Calculated properties

Within rev-vdW-DF2, NH2NH adsorbed on Mo(321) precovered with 2.4 (Cp) per nm² (1.67 nm² cell) (remark: this method missed its lab check on clean surfaces; the layer has a lower arrangement that the search missed; the clean surface's cell may differ in width) is found to have an adsorption energy penalty vs. the clean surface (positive = weaker binding) of 0.59 eV.
Within optB88-vdW//rev-vdW-DF2, Ir(CH2CHCH2)3 adsorbed on Ir(111) precovered with 7.4 O per nm² (1.61 nm² cell) (remark: the same calculation in rev-vdW-DF2 missed its lab check on clean surfaces; it binds differently on the clean surface) is found to have an adsorption energy penalty vs. the clean surface (positive = weaker binding) of -0.05 eV.
Within optB88-vdW//rev-vdW-DF2, SiH2I2 adsorbed on the Co/Si-terminated (100) surface of CoSi precovered with 1.3 iPr-amd per nm² (1.56 nm² cell, iPr-amd: N,N'-diisopropylacetamidinate) (remark: the same calculation in rev-vdW-DF2 missed its lab check on clean surfaces; an adsorbate has partly split; an adsorbed state may be short-lived; it may split as it lands; the clean surface's cell may differ in width) is found to have an adsorption energy penalty vs. the clean surface (positive = weaker binding) of 0.30 eV.
Within optB88-vdW//rev-vdW-DF2, Ru(C2H5)Cp(CO)2 adsorbed on Ru(0001) precovered with 5.0 O per nm² (1.59 nm² cell) (remark: the same calculation in rev-vdW-DF2 missed its lab check on clean surfaces) is found to have an adsorption energy penalty vs. the clean surface (positive = weaker binding) of 0.49 eV.
Within r2SCAN+rVV10//rev-vdW-DF2, Al(C2H5)3 adsorbed on the Al/Ni-terminated (110) surface of NiAl precovered with 1.2 iPr-amd per nm² (1.64 nm² cell, iPr-amd: N,N'-diisopropylacetamidinate) (remark: the same calculation in rev-vdW-DF2 missed its lab check on clean surfaces; the layer rearranges into a higher form than its reference, and a lower one may exist; the clean surface's cell may differ in width) is found to have an adsorption energy penalty vs. the clean surface (positive = weaker binding) of 0.47 eV.
SiH3N(CH3)2 adsorbed on the Si-terminated C54-TiSi2(111) surface precovered with 8.8 Si atoms/nm² (1.36 nm² cell) was studied in optB88-vdW//rev-vdW-DF2 (remark: the same calculation in rev-vdW-DF2 missed its lab check on clean surfaces; an adsorbed state may be short-lived; it binds differently on the clean surface), where its adsorption energy penalty vs. the clean surface (positive = weaker binding) equals 0.06 eV.
Within r2SCAN+rVV10//rev-vdW-DF2, SiH3SiH2 on Si-terminated CoSi2(111) with 9.0 Cl atoms per nm² preadsorbed (1.12 nm² cell) (remark: the same calculation in rev-vdW-DF2 missed its lab check on clean surfaces; the layer rearranges into a higher form than its reference, and a lower one may exist; an adsorbed state may be short-lived; a bond is so stretched that an adsorbate may be little more than its pieces; may include a further rebuilding of the surface; the clean surface was searched harder than the layer) is found to have an adsorption energy penalty vs. the clean surface (positive = weaker binding) of 2.04 eV.
SiH3N(CH3)2 adsorbed on Si-terminated IrSi(011) (axes b < a < c) precovered with 3.8 N(CH3)2 per nm² (1.57 nm² cell) was studied in rev-vdW-DF2 (remark: this method missed its lab check on clean surfaces; the layer rearranges into a higher form than its reference, and a lower one may exist; it may split as it lands; a pose with a barely broken bond is lower; an adsorbed state may be short-lived), where its adsorption energy penalty vs. the clean surface (positive = weaker binding) equals 1.00 eV.